{"compound": "pristine Mo(110)", "system": "bis(acetylacetonato)dioxomolybdenum adsorbed on a full inhibitor layer of bis(dimethylamino)dimethylsilane (bound by SiMe2(NMe2)2 → SiC6H17N2* + ½ H2; 2.0 per nm²), less one molecule per cell,, 1.54 nm² cell", "method": "rev-vdW-DF2//r²SCAN+rVV10", "remark": "not checked against measurements", "adsorption energy for molecular (undissociated) adsorption, negative if favorable [eV]": -5.04}
{"compound": "amorphous HfO2 with 6.7 OH per nm²", "system": "benzaldehyde adsorbed, 1.19 nm² cell", "method": "optB88-vdW//r²SCAN+rVV10", "remark": "not checked against measurements; one patch of a glass that a learned potential made", "adsorption energy for molecular (undissociated) adsorption, negative if favorable [eV]": -1.40}
{"compound": "bare TiSi₂(001) in the C54 phase", "system": "(dimethylamino)trimethylsilane adsorbed, 1.57 nm² cell", "method": "rev-vdW-DF2//r²SCAN+rVV10", "remark": "not checked against measurements; includes a rearrangement of the surface; the slab has a lower form", "adsorption energy for molecular (undissociated) adsorption, negative if favorable [eV]": -1.01}
{"compound": "amorphous SiO2 with 4.1 OH per nm²", "system": "RuO4 adsorbed on a full inhibitor layer of acetic acid (bound by AcOH + OH* → C2H3O2* + H2O; 3.4 per nm²), 1.45 nm² cell", "method": "rev-vdW-DF2//r²SCAN+rVV10", "remark": "not checked against measurements; one patch of a glass that a learned potential made; the slab has a lower form", "adsorption energy for molecular (undissociated) adsorption, negative if favorable [eV]": -0.44}
{"compound": "amorphous Al₂O₃ with 7.2 OH per 100 Å² of surface", "system": "tricarbonyl(cycloheptatriene)molybdenum adsorbed on a full inhibitor layer of aniline (bound by aniline + OH* → C6H6N* + H2O; 4.5 per nm²), 1.11 nm² cell", "method": "rev-vdW-DF2//r²SCAN+rVV10", "remark": "not checked against measurements; one patch of a glass that a learned potential made; the slab has a lower form", "adsorption energy for molecular (undissociated) adsorption, negative if favorable [eV]": -0.52}
{"compound": "amorphous Ta₂O₅ with 4.7 OH per 100 Å² of surface", "system": "bis(ethylcyclopentadienyl)ruthenium adsorbed on a full inhibitor layer of ethanol (bound by EtOH + OH* → C2H5O* + H2O; 4.7 per nm²), 1.27 nm² cell", "method": "HSE06-D3(BJ)//r²SCAN+rVV10", "remark": "not checked against measurements; one patch of a glass that a learned potential made; the slab has a lower form", "adsorption energy for molecular (undissociated) adsorption, negative if favorable [eV]": -0.69}
{"compound": "pristine W(110)", "system": "MoOF4 adsorbed on a full inhibitor layer of acetylacetone (enol) (bound by Hacac → C5H7O2* + ½ H2; 2.7 per nm²), 1.48 nm² cell", "method": "optB88-vdW//r²SCAN+rVV10", "remark": "not checked against measurements; the adsorbed precursor is ionized, so this holds only at about one per cell", "adsorption energy for molecular (undissociated) adsorption, negative if favorable [eV]": -1.14}
{"compound": "a-MoO₃ surface (4.1 OH nm⁻²) representing the native oxide of molybdenum", "system": "HfI4 adsorbed, 1.46 nm² cell", "method": "r²SCAN+rVV10", "remark": "not checked against measurements; includes a rearrangement of the surface; one patch of a glass that a learned potential made", "adsorption energy for molecular (undissociated) adsorption, negative if favorable [eV]": -1.58}
{"compound": "bare Ru(0001)", "system": "(2,4-dimethylpentadienyl)(ethylcyclopentadienyl)ruthenium adsorbed on a full inhibitor layer of butanethiol (bound by BuSH → C4H9S* + ½ H2; 5.7 per nm²), 1.57 nm² cell", "method": "optB88-vdW//r²SCAN+rVV10", "remark": "not checked against measurements", "adsorption energy for molecular (undissociated) adsorption, negative if favorable [eV]": -0.70}
{"compound": "pristine Cu(111)", "system": "tricarbonyl(2,3-dimethylbutadiene)ruthenium adsorbed on a full inhibitor layer of butylphosphonic acid (bound by BuPO3H2 → PC4H10O3* + ½ H2; 5.4 per nm²), 1.48 nm² cell", "method": "rev-vdW-DF2//r²SCAN+rVV10", "remark": "not checked against measurements", "adsorption energy for molecular (undissociated) adsorption, negative if favorable [eV]": -0.39}
{"compound": "clean Si(100)-p(2×2) with buckled dimers", "system": "SnCl4 adsorbed, 1.18 nm² cell", "method": "optB88-vdW//r²SCAN+rVV10", "remark": "not checked against measurements; a lower, reacted state exists", "adsorption energy for molecular (undissociated) adsorption, negative if favorable [eV]": -0.73}
{"compound": "bare (100) face of TiN", "system": "MoCl5 adsorbed on a full inhibitor layer of hexanethiol (bound by HexSH → C6H13S* + ½ H2; 5.6 per nm²), less one molecule per cell,, 1.78 nm² cell", "method": "rev-vdW-DF2//r²SCAN+rVV10", "remark": "not checked against measurements; the adsorbed precursor is ionized, so this holds only at about one per cell", "adsorption energy for molecular (undissociated) adsorption, negative if favorable [eV]": -0.94}
{"compound": "a-Si₃N₄ with an areal density of 4.3 per nm² for NH₂ and 4.3 per nm² for NH", "system": "MoO2Cl2 adsorbed on a full inhibitor layer of CF3C2H4SH (bound by CF3C2H4SH + NH2* → C3H4SF3* + NH3; 3.4 per nm²), 1.16 nm² cell", "method": "r²SCAN+rVV10", "remark": "not checked against measurements; one patch of a glass that a learned potential made; the slab has a lower form", "adsorption energy for molecular (undissociated) adsorption, negative if favorable [eV]": -0.56}
{"compound": "amorphous TiO2 with 4.1 OH per nm²", "system": "HfCl4 adsorbed on a full inhibitor layer of acetylacetone (enol) (bound by Hacac + OH* → C5H7O2* + H2O; 2.0 per nm²), less one molecule per cell,, 1.46 nm² cell", "method": "HSE06-D3(BJ)//r²SCAN+rVV10", "remark": "not checked against measurements; a better pose may have been missed; one patch of a glass that a learned potential made", "adsorption energy for molecular (undissociated) adsorption, negative if favorable [eV]": -1.96}